An O atom (bonded to 2 Ga and 1 Zn; 3.84 Å from the defect) at an O vacancy holding one H (charge -1; as H on metal; the missing O was bonded to 3 Ga; nearest metals Ga at 1.4 Å, In at 2.1 Å, Zn at 2.4 Å, Ga at 3.3 Å and Ga at 3.4 Å) in a-In–Ga–Zn–O with cation ratio In:Ga:Zn = 1:3:2 was studied in LAK on r2SCAN geometries (remark: such values missed their lab check; a learned potential made the glass; metals trap two of the electrons, and in HSE06 such forms are almost never as stable as charge +1), where its ¹⁷O quadrupolar coupling constant C_Q equals 5.59 MHz. TiH(NH) on N/Ti-terminated TiN(100) was studied in optB88-vdW//rev-vdW-DF2 (remark: the same calculation in rev-vdW-DF2 missed its lab check), where its formation energy, ΔE<sub>form</sub>, using solid Ti, NH<sub>3</sub> gas and H<sub>2</sub> gas as references equals -0.45 eV. non-polar orthorhombic (Pbcn) Hf0.25Zr0.75O2 with Ce on 3.12% of the cation sites (stress-free, one quasi-random Zr24Hf7CeO64 cell) was studied in r2SCAN+rVV10, where its ECN of Ce equals 5.9, its average length of bonds to Ce equals 2.236 Å, its ECN of Zr equals 5.7, its average length of bonds to Zr equals 2.096 Å, its ECN of Hf equals 5.8 and its average length of bonds to Hf equals 2.084 Å. Within HSE06 at r2SCAN's lattice, B on Ga's site in zinc-blende GaAs (F-43m) (charge 0, Td symmetry, local vibrational mode: the only one, 3-fold degenerate) is found to have a harmonic vibrational frequency (64-site supercell, single k-point) of 524 cm⁻¹. Within CCSD(T)//PBE0-D3(BJ), the gas-phase reaction ZrCp(NMe2)3 + H2O → Zr(NMe2)3(OH) + CpH (remark: not checked against measurements; the barrier from the reactants' complex may be much higher) is found to have an enthalpy of activation at 298 K (one step, relative to separated reactants) of 82.9 kJ mol⁻¹. Within DFT-r2SCAN, InP (space group F-43m) doped with 3.1×10²⁰ cm⁻³ Se occupying 1.56% of the P sublattice (ordered array of charge-neutral dopants, undoped lattice constants from r2SCAN+rVV10) (remark: the same calculation in HSE06 missed its lab check) is found to have a SOC-induced change in the optical effective mass (undoped host, rigid-band approximation, same electron concentration) of 0.0 %. The band of the Si-H stretch of SiH3 bonded to N (2 modes per cell) at the reacting site after the step N-H* + SiH3(NiPr2) → N-SiH3* + HNiPr2 on (0001)-oriented β-Si<sub>3</sub>N<sub>4</sub> with 6.0 NH<sub>2</sub> and 6.0 NH surface species per nm² (1.5 nm² surface cell) was studied in rev-vdW-DF2 (remark: the product may have lower forms), where its mean bond distance of the stretching bonds equals 1.499 Å. Within DFT-PBEsol, Bi impurity at the coincidence-matched Cu(111)/Ta(110) (bcc) heterointerface (one solute atom per 0.78 nm², with Ta strained 3.1% and -2.7% to fit a 14:10 surface-cell match at 10.2° rotation) (remark: the same calculation in r2SCAN missed its lab check; an idealized interface, with no sites tried inside the Ta; the conductor would break within itself first) is found to have a Rice-Wang change in cleavage work per impurity atom (negative when embrittling), impurity left on the Ta side of the cleaved interface of -2.58 eV. Nb at the Σ13 (510)[001] symmetric tilt grain boundary in bcc Mo (one solute atom per 0.76 nm²) was studied in RPBE (remark: only its sign in r2SCAN was checked against measurements), where its Rice-Wang embrittlement energy per solute atom, signed negative for embrittlers and positive for cohesion enhancers, solute at its lowest-energy site on either fracture surface equals 0.36 eV. S substituting for Si at the coincidence interface of tetragonal MoSi2(110) with β-Si3N4(0001) (on the most open Si position, 1 solute per 0.53 nm², 3:1 surface-cell ratio, 29.9° in-plane rotation, Si<sub>3</sub>N<sub>4</sub> under 3.1% and 2.8% strain) was studied in DFT-r2SCAN (remark: not checked against measurements; an idealized interface, with no sites tried inside the Si3N4), where its segregation energy relative to a substitutional site in bulk MoSi<sub>2</sub> (negative = favorable segregation) equals -1.89 eV. Within r2SCAN ΔSCF, an O atom (neighbours Zn at 1.90 Å (which has 4 O), In at 2.08 Å (4 O), Zn at 2.16 Å (4 O), In at 2.23 Å (5 O); 3.98 Å from the defect) at an O vacancy (charge +2; the missing O was bonded to 3 In and 1 Zn; nearest metals In at 2.4 Å, In at 2.6 Å, Zn at 2.8 Å, In at 3.2 Å and Zn at 3.3 Å) in amorphous InGaZnO<sub>4</sub> with a low mass density of 5.24 g cm⁻³ (remark: not checked against measurements; a learned potential made the glass; includes a lasting rearrangement of the glass; without the cell's charged background, about 0.2 eV higher per unit of positive charge) is found to have an E<sub>B</sub>(O 1s) − ⟨E<sub>B</sub>(O 1s, defect-free film)⟩ of -0.12 eV. Within PBE0-D3(BJ)//ωB97X-D3(BJ), the Re(O)H + O⁺ + 2e⁻ channel in the electron ionization of gas-phase ReO<sub>2</sub>H (remark: not checked against measurements; a ground state's spin is unsure) is found to have a reaction threshold energy from thermochemistry at 0 K of 20.56 eV. Within scalar-relativistic r2SCAN, an isolated system of one neutral lithium atom and one neutral yttrium atom (best candidate found for the electronic ground state) is found to have a highest occupied molecular orbital (HOMO) energy at r = 0.35 Å of -3.33 eV, a highest occupied molecular orbital (HOMO) energy at r = 0.4 Å of -2.84 eV, a highest occupied molecular orbital (HOMO) energy at r = 0.45 Å of -2.81 eV, a highest occupied molecular orbital (HOMO) energy at r = 0.5 Å of -2.75 eV, a highest occupied molecular orbital (HOMO) energy at r = 0.6 Å of -3.84 eV and a highest occupied molecular orbital (HOMO) energy at r = 0.7 Å of -3.97 eV. HO<sub>2</sub>⁻-mediated Ge–Ge bond oxidation of the Ge model cluster GeH(OH)<sub>2</sub>–GeH<sub>3</sub> in water (microsolvated by 3 additional H2O, c(etchant) = 1 mol/L, oxidation in multiple steps) was studied in ωB97M-V/C-PCM//B3LYP-D4 (remark: this method missed its lab check; probably too high, as this functional overestimates saddles with a long O-O bond), where its Gibbs energy at 25 °C of the second activated complex (formation of Ge–O, scission of Ge–Ge and O–O, transfer of hydrogen) taking the separated reactants as zero equals 67.9 kJ mol⁻¹. bismuth in place of an tungsten atom in amorphous W<sub>2</sub>N (mean across local environments, one per site) was studied in DFT-r2SCAN (remark: a learned potential made the glass), where its net Bader charge of Bi equals -0.15 e, its atoms-in-molecules (AIM) volume of Bi equals 19.9 Å3, its magnetic moment of Bi equals 0.0 Bohr magnetons and its shortest interatomic distance from Bi equals 2.62 Å. Within harmonic transition-state theory on rev-vdW-DF2, the dissociation step *Al(CH<sub>2</sub>CHCH<sub>2</sub>)(C<sub>2</sub>H<sub>5</sub>) → *Al(CH<sub>2</sub>CHCH<sub>2</sub>) + *C<sub>2</sub>H<sub>5</sub> on the (110) facet of CoAl terminated by both Al and Co (remark: this method missed its lab check on barriers) is found to have a log10(k<sub>f</sub>/s⁻¹) at 200 °C of 2.0, a log10(k<sub>f</sub>/s⁻¹) at 300 °C of 3.8, a log10(k<sub>f</sub>/s⁻¹) at 400 °C of 5.0 and a log10 of the reverse rate constant in s⁻¹ at 300 °C, per site at unit coverages of 5.4. a free-standing (100) film of 8 cation layers cut from tetragonal (P42/nmc) Hf0.5Zr0.5O2 (indexed on a 3.6 × 3.6 × 5.2 Å cell, Hf and Zr in alternate planes, with 5 H2O taken up on each face per 37 Å² cell) was studied in r2SCAN+rVV10 (remark: not checked against measurements; some molecules are loosely bound and turn easily; sensitive to the arrangement of H), where its mean cation Bader charge Q<sub>B</sub> in cation layer 7 from the higher-vacuum-level side equals 2.68 e and its mean cation Bader charge Q<sub>B</sub> in cation layer 8 from the higher-vacuum-level side equals 2.65 e. Within DFT-r2SCAN, migration of the Co<sub>Ir</sub>–V<sub>Ir</sub> pair in Ir (iridium) (path: the lowest for long-range travel) (remark: the same calculation in PBEsol missed its lab check) is found to have a migration volume ΔV<sub>m</sub> = ∂E<sub>m</sub>/∂P of 2.4 Å3, a rate of change of the diffusion barrier with equibiaxial tensile strain in the (111) plane, lowest value over orientations of -135 meV/%, a maximum ∂E<sub>m</sub>/∂ε<sub>biax</sub> over orientations, (111) plane, tensile strain positive of -60 meV/%, a min. dE_m/dε over orientations (uniaxial stress ∥ [100], tensile ε > 0) of -138 meV/% and a largest (most positive) strain coefficient of the migration energy among orientations, under uniaxial tension along [100] of 32 meV/%. gaseous Cr(CO)5(NH3) was studied in ωB97M-V//PBE0-D3(BJ), where its spin multiplicity 2S+1 of the electronic ground state equals 1. HfO<sub>2</sub> with the monoclinic P21/c structure, Nd acceptors on 6.25% of the cation sublattice, O-site vacancies (1.56%) providing charge compensation (epitaxial constraint: polar phase (001), biaxial strain +2%, orientation of lowest energy for this phase, 1 SQS, Hf<sub>30</sub>Nd<sub>2</sub>O<sub>63</sub>) was studied in DFT-PBEsol (remark: not checked against measurements), where its shortest lattice parameter of the pseudocubic cell equals 5.142 Å, its intermediate pseudocubic lattice parameter equals 5.145 Å and its largest of the three pseudocubic cell lengths equals 5.359 Å. polar orthorhombic (Pca21) ZrO2 ((111) film at +3% biaxial strain, uniform polarization reversal through the tetragonal structure) was studied in DFT-PBEsol (remark: not checked against measurements; the tetragonal structure is no minimum here, so the path may pass by others), where its energy barrier for polarization reversal equals 16.0 meV per formula unit and its switched charge density along c divided by two (P<sub>s</sub>) equals 43.6 μC/cm2. the gas-phase reaction MoO2F2 → MoO2F + F was studied in a collision-limit estimate on CCSD(T)//PBE0-D3(BJ) with Lindemann falloff (remark: not checked against measurements), where its decadic logarithm of the maximum rate coefficient in s⁻¹ at 300 °C in 100 Pa of N<sub>2</sub> equals -32.1. Within DFT-r2SCAN, the oxygen vacancy complexed with chlorine in the vicinity of the interface of amorphous Al<sub>2</sub>O<sub>3</sub> with bixbyite-type In<sub>2</sub>O<sub>3</sub>(001) (4.7 Å deep in bixbyite-phase In<sub>2</sub>O<sub>3</sub>, relative to interface 1) (remark: one site in one model; not checked against measurements) is found to have an energy released on binding a free Cl atom, with the defect in charge state +1 both before and after of 2.82 eV, a Cl binding energy (relative to the isolated atom, positive means bound) with the electron chemical potential at the VBM of In<sub>2</sub>O<sub>3</sub> (bixbyite) of 1.08 eV, an energy released on binding a free Cl atom with the Fermi level in the middle of the band gap of bixbyite In<sub>2</sub>O<sub>3</sub> of 1.91 eV and an energy cost of removing the bound Cl as a free atom with E<sub>F</sub> at the conduction band edge of bixbyite-phase In<sub>2</sub>O<sub>3</sub> of 2.74 eV. perovskite LaScO3 ((110) film at +2% biaxial strain, space group Pnma) was studied in r2SCAN+rVV10 (remark: not checked against measurements), where its mean La–X distance (X = bonded atom) equals 2.524 Å, its shortest La–ligand distance equals 2.381 Å, its ECoN(La) equals 6.5, its max. La displacement from ideal site equals 0.28 Å, its mean Sc–X distance (X = bonded atom) equals 2.112 Å and its shortest Sc–ligand distance equals 2.091 Å.